Computed values

Within PBEsol, Ni₂AlSi₂ [P3̄m1] is found to have a lowest optical phonon at the zone centre (negative if imaginary) of 100.1 cm⁻¹.
B1 BaSe was studied in GAM, where its mean electronic relative permittivity equals 4.957, its long-wavelength refractive index (mean over directions) equals 2.227 and its birefringence (extraordinary less ordinary index) equals 0.000. When it is measured, the electronic permittivity is 4.97 (rock-salt) and the refractive index is 2.268 (B1, at 589 nm).